Q: What does r²SCAN give for Ta3P5 (Cmcm) (remark: doubtful: this method may have relaxed the cell to another structure than the given one)?
A: The near-Fermi-level density of states (DOS, window half-width ≈ 0.4 eV) is 0.505 states/eV per atom.

Task: estimate the GGA-PBEsol result for ordered Y2Se2.5S0.5 (P-1).
Answer: calculated E_gap 1.1 eV

Q: What does GGA-PBEsol give for VTa2N3 (Amm2)?
A: The volume per atom is 10 Å^3/atom.

Task: estimate the r2SCAN+rVV10 result for ordered Sn0.25Ge0.75Te (P3m1).
Answer: near-Fermi-level density of states (DOS, window half-width ≈ 0.4 eV) 0.117 states/eV per atom, ω_max(Γ) of the simulation cell 206.0 cm^-1 and mixing enthalpy with respect to P3m1 GeTe and P3m1 SnTe 6.822 meV atom⁻¹

Task: estimate the GGA-PBEsol result for ordered Sn0.75Ge0.25S2 (P1).
Answer: harmonic mean of the directional hole effective masses 0.739 m_0, Hill-averaged shear modulus GH 8.54 GPa, polycrystalline Young's modulus (Hill) 21.12 GPa, ω_max(Γ) of the simulation cell 393.1 cm^-1, mixing enthalpy with respect to P21 SnS2 and P21 GeS2 -7.456 meV atom⁻¹ and Poisson's ratio νH in the Hill approximation 0.236

Task: estimate the optB88-vdW result for InGa2AlAs4 (P-42m) (remark: doubtful: the gap is so narrow that the bands may be crossed or inverted).
Answer: calculated E_gap 0.1 eV

Task: estimate the HSE result for Ga2In4P3As3 (P3m1).
Answer: lowest zone-center optical phonon frequency (negative if imaginary) 34.02 cm^-1

Q: What does DFT-LDA give for PtRu (R-3m) (on the lattice of PtCu)?
A: The near-Fermi-level density of states (DOS, window half-width ≈ 0.2 eV) is 1.125 states/eV per atom and the avg. Fermi velocity vF is 5.461 10⁵ m/s.

Task: estimate the PET-OMat-S (machine-learned potential) result for MoZr2HfN4 (P2/m) (remark: without LO-TO splitting).
Answer: top zone-centre optical mode 530 cm^-1

Q: What does GGA-PBEsol give for ordered VSi0.25Ge0.75 (R3)?
A: The polycrystalline longitudinal sound velocity is 6.567 km/s, the polycrystalline shear wave velocity is 3.600 km/s and the Debye temperature from elastic constants is 499.3 K.

Q: What does HSEsol give for NbTaSrBa3Se9 (P3m1)?
A: The calculated E_gap is 0.6 eV.

Task: estimate the DFT-LDA result for Cd6MgSe3Te4 (R3m) (remark: doubtful: the gap is so narrow that the bands may be crossed or inverted).
Answer: calculated E_gap 0.1 eV

Q: What does rVV10 give for HfZrTiTe6 (P3m1) (remark: without LO-TO splitting)?
A: The top zone-centre optical mode is 233 cm^-1.

Q: What does HSE give for PtAlSi (F-43m)?
A: The calculated E_gap is 0.0 eV.

Q: What does SOGGA give for PbGe3 (R-3m)?
A: The volume per atom is 27 Å^3/atom.

Q: What does HSE give for Ga4PAsSb2 (Pmm2)?
A: The heat of formation is -0.3 eV/atom.